First-principles data

r2SCAN meta-GGA gives O₁₂Si₅Ti (#5) a single-particle level of the hole polaron measured from the VBM of 1.86 eV and a STH binding energy of 0.67 eV.

r2SCAN meta-GGA gives the lithium magnesium oxide Li₂MgO₂ (#137) a single-particle level of the hole polaron measured from the VBM of 2.26 eV and a STH binding energy of 0.91 eV.

r2SCAN meta-GGA gives Ca9CdO10 (C2/m) a single-particle level of the hole polaron measured from the VBM of 1.10 eV and a STH binding energy of 0.40 eV.

r2SCAN meta-GGA predicts that the lithium niobium oxide Li₅NbO₅ (#12) has a single-particle level of the hole polaron measured from the VBM of 2.26 eV and a STH binding energy of 0.81 eV.

r²SCAN+rVV10 gives AsCuF₆N₂ (#14) a single-particle level of the hole polaron measured from the VBM of 2.88 eV and a STH binding energy of 1.47 eV.

r2SCAN meta-GGA gives Ca₆O₂₆P₆Sr₄ (#2) a single-particle level of the hole polaron measured from the VBM of 3.23 eV and a STH binding energy of 1.62 eV.

r2SCAN meta-GGA predicts that Al₃Ge₂O₁₄SbSr₃ (#150) has a single-particle level of the hole polaron measured from the VBM of 2.18 eV and a STH binding energy of 0.85 eV.

r2SCAN meta-GGA predicts that La₅LiN₁₀OSi₄ (#1) has a single-particle level of the hole polaron measured from the VBM of 0.69 eV and a STH binding energy of 0.14 eV.

r2SCAN meta-GGA predicts that Na3Ge3TaSi2O14 (P1) has a single-particle level of the hole polaron measured from the VBM of 2.55 eV and a STH binding energy of 1.05 eV.

r2SCAN meta-GGA gives the zinc vanadium oxide Zn₃V₂O₈ (#14) a single-particle level of the hole polaron measured from the VBM of 1.68 eV and a STH binding energy of 0.52 eV.

r²SCAN+rVV10 gives GaNbSi22O48 (P1) a single-particle level of the hole polaron measured from the VBM of 2.51 eV and a STH binding energy of 1.15 eV.

r²SCAN+rVV10 predicts that GeSe₂ (#43) has a single-particle level of the hole polaron measured from the VBM of 0.41 eV and a STH binding energy of 0.03 eV.